First-principles data

r2SCAN meta-GGA run on palladium nickel germanide PdNi2Ge4 (#166) finished: density of states N(E) averaged over approximately EF ± 0.2 eV = 0.316 states/eV per atom
rMS-RPBEl run on trigonal NbLiO3, pressurized to 6 GPa finished: theoretical Eg = 3.90 eV [expt.: NbLiO3 (trigonal, R3c) at ambient pressure: band gap 4.2 eV (single crystal)]
optB88-vdW run on aluminum lanthanum indium silicide Al2LaInSi (#107) finished: mean atomic volume = 22.1 A^3/atom
WC run on PdIn3Zn4 intermetallic (#123) finished: mean atomic volume = 18.1 A^3/atom